First-principles data

r2SCAN meta-GGA predicts that La4Y2O9 [P3m1] has a frequency of the lowest Γ-point optical mode (negative values denote imaginary frequencies) of 53.16 cm-1, an orientation-averaged phonon thermal conductivity at room temperature of 2.762 W/(m K), a κ_lat ⊥ c at room temperature of 2.843 W/(m K), a c-axis κ_lat at room temperature of 2.600 W/(m K) and an isotropic average of the lattice thermal conductivity tensor at room temperature in the absence of isotopic disorder of 2.762 W/(m K).
r2SCAN meta-GGA gives AlBaSiF [P4/nmm] a frequency of the lowest Γ-point optical mode (negative values denote imaginary frequencies) of 81.94 cm-1.
optPBE-vdW predicts that Sn3GeS2Se6 [P3m1] (+2.4% uniaxial strain along [1-100]) has a frequency of the lowest Γ-point optical mode (negative values denote imaginary frequencies) of 11.65 cm-1.
r2SCAN meta-GGA predicts that MgBa2O2I2 [I4/mmm] has a frequency of the lowest Γ-point optical mode (negative values denote imaginary frequencies) of 51.20 cm-1, a mean high-frequency relative permittivity of 3.841, an isotropically averaged refractive index n(λ → ∞) of 1.960 and a n_e − n_o of -0.001.